First-principles data

BEEF-vdW run on In3BN2P2 (P-4m2) finished: volume = 17 Å³ per atom